Simulation summary

Compound	Functional	Remark	Result	lab value
amorphous Zr0.7Al0.3O1.85 on GaN	r2SCAN with hybrid band edges	a learned potential made the glass; this method failed a lab check: barrier for electrons	conduction band offset (barrier for electrons) 1.50 eV	-
ML MoSe2 supported on HfSiS	r2SCAN+rVV10 with HSE06 band edges	this method failed a lab check: a barrier's change between two contacts, against spectra	electron injection barrier 0.954 eV; hole injection barrier 0.851 eV	-
Hf(0001)/BeO(10-10) stack, lattice match 3	r2SCAN+rVV10 with HSE06 band edges	this method failed a lab check: a barrier's change between two metals on one substrate	electron injection barrier 4.53 eV; hole injection barrier 5.06 eV	-
P4/mmm CoPt(100) on Ia-3 Y2O3(110)	r2SCAN+rVV10 with HSE06 band edges	this method failed a lab check: a barrier's change between two metals on one substrate	electron injection barrier 1.90 eV; hole injection barrier 3.78 eV	-
P-6m2 MoP(0001) on P-4m2 Si3Ge(110) [diamond structure (100)]	r2SCAN+rVV10 with HSE06 band edges	this method failed a lab check: a barrier's change between two metals on one substrate	electron injection barrier 0.397 eV; hole injection barrier 0.428 eV	-
Pt(111)/SrSiO3(10-1) stack	r2SCAN+rVV10 with HSE06 band edges	this method failed a lab check: a barrier's change between two metals on one substrate	electron injection barrier 3.16 eV; hole injection barrier 3.30 eV	-
interface between Er5Si3 and Ge(111)	r2SCAN with HSE06 band edges	4f levels left out	electron injection barrier 0.473 eV; hole injection barrier 0.180 eV	-
interface between Rh(111) and rhombohedral perovskite-type LaAlO3(11−20)	r2SCAN+rVV10 with HSE06 band edges	-	electron injection barrier 2.09 eV	-
α-W(110)/SnO2(110) stack	r2SCAN+rVV10 with HSE06 band edges	this method failed a lab check: a barrier's change between two metals on one substrate	electron injection barrier -0.295 eV; hole injection barrier 3.15 eV	-
interface between In(101) and orthorhombic perovskite-type SrHfO3(001)	r2SCAN+rVV10 with HSE06 band edges	-	electron injection barrier 1.86 eV	-
TaB2(0001)/hexagonal MoTe2(0001) stack	r2SCAN+rVV10 with HSE06 band edges	this method failed a lab check: a barrier's change between two metals on one substrate	electron injection barrier 0.427 eV; hole injection barrier 0.782 eV	-
Cmcm FeAl6(100) on Imma Zn2SnO4(100) [spinel (110)]	r2SCAN+rVV10 with HSE06 band edges	this method failed a lab check: a barrier's change between two metals on one substrate	electron injection barrier -0.149 eV; hole injection barrier 2.97 eV	-
BaAg5(11-21)/CaWO4(001) stack	r2SCAN+rVV10 with HSE06 band edges	this method failed a lab check: a barrier's change between two metals on one substrate	electron injection barrier 0.480 eV; hole injection barrier 5.10 eV	-
Ni2B(101)/Si(110) stack	r2SCAN+rVV10 with HSE06 band edges	this method failed a lab check: a barrier's change between two metals on one substrate	electron injection barrier 0.548 eV; hole injection barrier 0.568 eV	-
Fm-3m Au(100) on Fm-3m CdO(100)	r2SCAN+rVV10 with HSE06 band edges	this method failed a lab check: a barrier's change between two metals on one substrate	electron injection barrier -0.401 eV; hole injection barrier 1.28 eV	-
interface between Pb(001) and orthorhombic perovskite-type NaTaO3(001)	r2SCAN+rVV10 with HSE06 band edges	-	electron injection barrier 0.214 eV	-
Ti2AlN(10-10)/CaTiSiO5(100) stack	r2SCAN+rVV10 with HSE06 band edges	this method failed a lab check: a barrier's change between two metals on one substrate	electron injection barrier 0.356 eV; hole injection barrier 4.38 eV	-
ZrSi(010)/CuGaO2(01-12) stack	r2SCAN+rVV10 with HSE06 band edges	this method failed a lab check: a barrier's change between two metals on one substrate	electron injection barrier 0.992 eV; hole injection barrier 1.45 eV	-
ScS(100)/CaF2(110) stack	r2SCAN+rVV10 with HSE06 band edges	this method failed a lab check: a barrier's change between two metals on one substrate	electron injection barrier 1.78 eV; hole injection barrier 7.71 eV	-
Mo3Ga(110)/CuAlSe2(101) stack	r2SCAN+rVV10 with HSE06 band edges	this method failed a lab check: a barrier's change between two metals on one substrate	electron injection barrier 1.13 eV; hole injection barrier 1.18 eV	-
Ir3Si(001)/polar orthorhombic ZrO2(100) stack	r2SCAN+rVV10 with HSE06 band edges	this method failed a lab check: a barrier's change between two metals on one substrate	electron injection barrier 1.92 eV; hole injection barrier 3.58 eV	-
monolayer PtS2 on Mo(100)	r2SCAN+rVV10 with HSE06 band edges	the sheet didn't stay whole; this method failed a lab check: a barrier's change between two contacts, against spectra	electron injection barrier 1.57 eV; hole injection barrier 1.08 eV	-
ScGe2(010)/CaMg2N2(10-11) stack	r2SCAN+rVV10 with HSE06 band edges	this method failed a lab check: a barrier's change between two metals on one substrate	electron injection barrier 2.52 eV; hole injection barrier 0.784 eV	-
Al(110)/La2O2Se(0001) stack, lattice match 4	r2SCAN+rVV10 with HSE06 band edges	this method failed a lab check: a barrier's change between two metals on one substrate	electron injection barrier 0.772 eV; hole injection barrier 2.49 eV	-
HoRh(110)/hexagonal CdS(11-20) stack	r2SCAN+rVV10 with HSE06 band edges	this method failed a lab check: a barrier's change between two metals on one substrate; 4f levels left out	electron injection barrier -0.174 eV; hole injection barrier 2.37 eV	-
P63/mmc V2AlC(0001) on Pmn21 Cu2CdGeS4(010)	r2SCAN+rVV10 with HSE06 band edges	this method failed a lab check: a barrier's change between two metals on one substrate	electron injection barrier 0.835 eV; hole injection barrier 0.863 eV	-
interface between α-FeSi2 and Si(001)	r2SCAN with HSE06 band edges	-	electron injection barrier 0.703 eV; hole injection barrier 0.416 eV	FeSi2 on Si: Schottky barrier for electrons 0.83 eV ((111) face, n-type Si, tetragonal alpha-FeSi2, probably inhomogeneous contact, Richardson plot)
Fddd TiGe2(010) on R-3c RhF3(0001)	r2SCAN+rVV10 with HSE06 band edges	this method failed a lab check: a barrier's change between two metals on one substrate	electron injection barrier 0.977 eV; hole injection barrier 2.23 eV	-
Pd(100)/K2Se3(110) stack, lattice match 3	r2SCAN+rVV10 with HSE06 band edges	this method failed a lab check: a barrier's change between two metals on one substrate	electron injection barrier 0.892 eV; hole injection barrier 0.591 eV	-
Pt(111)/CuPN2(110) stack	r2SCAN+rVV10 with HSE06 band edges	this method failed a lab check: a barrier's change between two metals on one substrate	electron injection barrier 2.08 eV; hole injection barrier 1.21 eV	-
PtSe2(0001)/CsS(010) stack	r2SCAN+rVV10 with HSE06 band edges	this method failed a lab check: a barrier's change between two metals on one substrate	electron injection barrier 2.28 eV; hole injection barrier 0.428 eV	-
Cmcm V2B3(010) on I4/mcm Ba3TiS5(001)	r2SCAN+rVV10 with HSE06 band edges	this method failed a lab check: a barrier's change between two metals on one substrate	electron injection barrier 0.243 eV; hole injection barrier 1.96 eV	-